Q: What does LAK on r2SCAN geometries give for a Zn atom (bonded to 4 O at 1.97 to 2.04 Å) in low-density amorphous InGaZnO4 (4.75 g/cm³) (melt-quench model no. 4, without defects) (remark: such values missed their lab check; a learned potential made the glass)?
A: The quadrupole coupling C_Q of ⁶⁷Zn is 11.9 MHz.